Simulation summary

According to transition-state theory on r2SCAN+rVV10, the reaction OH* + PhPO3H2 → C6H6O3P* + H2O (PhPO3H2 = phenylphosphonic acid) on a-SiO2 (4.1 OH/nm²) (1.45 nm² cell, gas at 10 Pa) (remark: this method missed its lab check on sticking probabilities; one patch of a glass that a learned potential made; the slab has a lower form) has an Arrhenius activation energy Ea with the adsorbed state as initial state, T = 250 °C of 0.75 eV, a log10(A / s⁻¹) for the reaction from the adsorbed state at 250 °C of 12.4, a log10 of the rate constant from the adsorbed state in s⁻¹ at 250 °C of 5.2, a lg(k_rev/s⁻¹), T = 250 °C of 7.1 and a log10 of the reactive uptake coefficient at 250 °C of -0.1.

At the transition-state theory on r2SCAN+rVV10 level, the reaction [C2H3O2]* + AlMe3 → Me* + [C2H3O2]AlMe2* (AlMe3 = trimethylaluminium) at a full inhibitor layer of acetic acid (bound by AcOH → C2H3O2* + ½ H2; 7.6 per nm²) on bare Ru(0001) (1.57 nm² cell, gas at 10 Pa) (remark: not checked against measurements; with estimated vibrations) shows an Arrhenius activation energy Ea with the adsorbed state as initial state, T = 250 °C of 1.59 eV, a log10(A / s⁻¹) for the reaction from the adsorbed state at 250 °C of 13.1, a log10 of the rate constant from the adsorbed state in s⁻¹ at 250 °C of -2.2 and a base-10 logarithm of the per-site forward rate in s⁻¹ at 250 °C, assuming no reverse reaction of -8.1.

According to transition-state theory on HSE06-D3(BJ)//r2SCAN+rVV10, the reaction [C4H10O3P]H* + Hf(OtBu)4 → [C4H10O3P]Hf(OtBu)3* + tBuOH (Hf(OtBu)4 = tetrakis(tert-butoxo)hafnium) at a full inhibitor layer of butylphosphonic acid (bound by BuPO3H2 + OH* → PC4H10O3* + H2O; 3.3 per nm²) on amorphous HfO2 with 6.7 OH per nm² (1.19 nm² cell, gas at 10 Pa) (remark: not checked against measurements; crowded by its periodic images; one patch of a glass that a learned potential made; with estimated vibrations) has an Arrhenius activation energy Ea with the adsorbed state as initial state, T = 250 °C of 1.43 eV and a log10 of the rate constant from the adsorbed state in s⁻¹ at 250 °C of -3.4.

According to transition-state theory on optB88-vdW//r2SCAN+rVV10, the reaction Ru(dmbd)(CO)3 → Ru(dmbd)(CO)2* + CO* (Ru(dmbd)(CO)3 = tricarbonyl(2,3-dimethylbutadiene)ruthenium) at a full inhibitor layer of acetylacetone (enol) (bound by Hacac → C5H7O2* + ½ H2; 2.7 per nm²) on clean (111) facet of Cu (1.48 nm² cell, gas at 10 Pa) (remark: not checked against measurements; the inhibitors move aside, over an unknown barrier; with estimated vibrations) has an Arrhenius activation energy Ea with the adsorbed state as initial state, T = 250 °C of 1.42 eV, a log10 of the rate constant from the adsorbed state in s⁻¹ at 250 °C of -2.6, a lg(k_rev/s⁻¹), T = 250 °C of 11.9 and a base-10 logarithm of the per-site forward rate in s⁻¹ at 250 °C, assuming no reverse reaction of -11.5.

At the transition-state theory on r2SCAN+rVV10 level, the reaction N-H* + SiH3(nBu) → N-SiH2(nBu)* + H2 (SiH3(nBu) = butylsilane) on amorphous Si3N4 with 4.3 NH2 and 4.3 NH per nm² (1.16 nm² cell, gas at 10 Pa) (remark: this method missed its lab check on sticking probabilities; its edge-sharing tetrahedra may be unusually reactive; one patch of a glass that a learned potential made; the slab has a lower form) shows an Arrhenius activation energy Ea with the adsorbed state as initial state, T = 250 °C of 1.39 eV, a log10(A / s⁻¹) for the reaction from the adsorbed state at 250 °C of 11.6, a log10 of the rate constant from the adsorbed state in s⁻¹ at 250 °C of -1.8, a lg(k_rev/s⁻¹), T = 250 °C of -7.1 and a log10 of the reactive uptake coefficient at 250 °C of -13.9.

At the transition-state theory on r2SCAN+rVV10 level, the reaction Ta(NtBu)(NMe2)3 → C10H26N4Ta* + H* (by C-H scission; Ta(NtBu)(NMe2)3 = (tert-butylimido)tris(dimethylamido)tantalum) at a full inhibitor layer of butanethiol (bound by BuSH → C4H9* + S* + ½ H2; 2.7 per nm²) on clean (110) facet of W (1.48 nm² cell, gas at 10 Pa) (remark: not checked against measurements; with estimated vibrations) shows an Arrhenius activation energy Ea with the adsorbed state as initial state, T = 250 °C of 1.11 eV, a log10(A / s⁻¹) for the reaction from the adsorbed state at 250 °C of 9.1, a log10 of the rate constant from the adsorbed state in s⁻¹ at 250 °C of -1.6, a lg(k_rev/s⁻¹), T = 250 °C of 8.8 and a log10 of the reactive uptake coefficient at 250 °C of -13.6.

At the transition-state theory on optB88-vdW//r2SCAN+rVV10 level, the reaction Ru(EtCp)2 → C14H17Ru* + H* (by C-H scission, on the surface's metal atoms; Ru(EtCp)2 = bis(ethylcyclopentadienyl)ruthenium) at a full inhibitor layer of butylamine (bound by BuNH2 → C4H10N* + ½ H2; 5.6 per nm²) on TiN(100) (clean surface) (1.78 nm² cell, gas at 10 Pa) (remark: not checked against measurements; a higher saddle may lie on the way; from a constrained structure, not a true saddle; its electronic state is in doubt; other bonds change too; with estimated vibrations) shows an Arrhenius activation energy Ea with the adsorbed state as initial state, T = 250 °C of 2.79 eV and a log10 of the rate constant from the adsorbed state in s⁻¹ at 250 °C of -13.4.

At the transition-state theory on HSE06-D3(BJ)//r2SCAN+rVV10 level, the reaction O-H* + MoO2Br2 → O-MoO2Br* + HBr at a full inhibitor layer of bis(dimethylamino)dimethylsilane (bound by SiMe2(NMe2)2 + H* → SiC4H12N* + C2H7N; 1.8 per nm²), less one molecule per cell, on a-Al2O3 (7.2 OH/nm²) (1.11 nm² cell, gas at 10 Pa) (remark: not checked against measurements; one patch of a glass that a learned potential made; the slab has a lower form; with estimated vibrations) shows an Arrhenius activation energy Ea with the adsorbed state as initial state, T = 400 °C of 0.73 eV, a log10 of the rate constant from the adsorbed state in s⁻¹ at 400 °C of 7.8, a lg(k_rev/s⁻¹), T = 400 °C of 8.8, an Arrhenius activation energy for desorption of the gaseous product at 400 °C of 0.35 eV, a log10 of the desorption rate constant of the gaseous product in s⁻¹ at 400 °C of 12.1 and a log10 of the reactive uptake coefficient at 400 °C of 0.0.